DFT-PBEsol gives the (001) face of Sr-Ni-Ga compound SrNi2Ga2 (Fddd, #70) (film thickness 9.4 Å) a γ_surf of 1.5 J/m2.
DFT (r2SCAN) predicts that the (101) face of Pt-Ni compound Pt2Ni5 (I4/mmm, #139) (film thickness 7.9 Å) (remark: doubtful: it includes the strain energy of another functional's geometry) has a γ_surf of 2.2 J/m2.
As measured, Cu0.6Au0.4 (alloy) has a mean surface energy of 0.93 J/m² (1123 K). DFT-PBEsol predicts that the (110) face of Au-Cu compound Au2Cu3 (I4/mmm, #139) (film thickness 8.6 Å) has a γ_surf of 1.3 J/m2.
MACE-MPA-0+D3(BJ) (machine-learned potential) gives thortveitite-type Ca2As2O7(110) (film thickness 11.1 Å) (remark: doubtful: the cells may differ in a second way, such as a distortion that only some of them made, so their differences needn't come from the stated change) a γ_surf of 0.8 J/m2.
HISS gives the (100) face of Pt-Cu-Ga compound Pt5Cu2Ga (Pbam, #55) (film thickness 8.1 Å) (remark: doubtful: it includes the strain energy of another functional's geometry) a γ_surf of 2.0 J/m2.
PET-OMat-S (machine-learned potential) gives the (110) surface of Ta2MoFe (Fm-3m) (8.8 Å film) a γ_surf of 2.6 J/m2.
DFT-PBEsol gives BNbO4(110) (F-43m, #216) (film thickness 8.1 Å) a γ_surf of 2.1 J/m2.
hybrid DFT (HSE06) predicts that the (110) surface of Nb3Au (P4/mmm) (11.9 Å film) (remark: doubtful: it includes the strain energy of another functional's geometry) has a γ_surf of 2.0 J/m2.
MACE-MPA-0 (machine-learned potential) predicts that the (100) face of Mg-Pt-Al compound MgPt5Al2 (I4/mmm, #139) (film thickness 4.0 Å) has a γ_surf of 1.5 J/m2.
DFT (r2SCAN) predicts that the (110) surface of MgSnBi2 (I-42d) (14.2 Å film) has a γ_surf of 0.4 J/m2.
r2SCAN+SOC gives the (100) face of Zr-Ir-Ga compound Zr4IrGa (I422, #97) (film thickness 6.6 Å) a γ_surf of 2.0 J/m2.
hybrid DFT (HSE06) predicts that the (010) face of La-Co-Al compound LaCoAl (P21/c, #14) (film thickness 8.8 Å) (remark: doubtful: it includes the strain energy of another functional's geometry) has a γ_surf of 1.1 J/m2.
MACE-MPA-0 (machine-learned potential) gives Rh2O3(II)-type Ga2O3(100) (film thickness 14.7 Å) a γ_surf of 1.1 J/m2.
optB88-vdW gives the (001) surface of CsAuSe2S (C2/c) (7.0 Å film) (remark: doubtful: it includes the strain energy of another functional's geometry) a γ_surf of 0.2 J/m2.
rMS-RPBEl predicts that the (11-20) face of Ba-Sr-Pt-Zn compound BaSrPtZn (R3m, #160) (film thickness 6.7 Å) (remark: doubtful: it includes the strain energy of another functional's geometry) has a γ_surf of 0.5 J/m2.
DFT (r2SCAN) predicts that the (010) face of Zr2PtGe (zirconium platinum germanide) (P21/m, #11) (film thickness 7.8 Å) has a γ_surf of 1.8 J/m2.